DFT results

low-density amorphous structure of InGaZnO$_4$ at 5.24 grams per cubic centimetre, Zn atom (neighbours O at 1.90, 1.95, 2.07 and 2.11 Å; H at 1.77 Å; nearest metal Ga at 2.91 Å; 1.77 Å from the defect) at interstitial H (charge 0; as H on metal; nearest metals Zn at 1.8 Å, In at 2.4 Å, Zn at 2.6 Å, In at 2.7 Å and Zn at 2.8 Å) by HSE06 on r2SCAN geometries (remark: a learned potential made the glass; the structure isn't a minimum in HSE06; this form is never the stable one in HSE06) => integrated s spin density within the atom's PAW sphere -0.017 electrons, p-electron spin moment of the atom within its PAW sphere -0.002 electrons, d-orbital spin population in the atom's PAW sphere 0.078 electrons